crystal  symmetry  case  theory  softest optical mode frequency at q = 0 (negative if unstable) [1/cm]
PtPbH$_{6}$  R-3m  -  PET-OMat-S (machine-learned potential)  -201.4
CsZnCoH6  P312  -  SevenNet-0+D3(BJ) (machine-learned potential)  -66.29
C$_{6}$H$_{10}$N$_{22}$O$_{4}$  P-1  under an applied pressure of 1.5 GPa  HSE06+D3(BJ)  39.35
Zr4Co2NiZn  R-3m  -  PBEsol  -29.18